1. NiCu₂Pt₆WMo₂ (space group Amm2): OFR2 (remark: doubtful: it includes the strain energy of another functional's geometry) ΔH_mix relative to Mo₂WPt₆Cu₃ (Cmmm) and Mo₂WPt₆Ni₃ (Cmmm) 6.739 meV/atom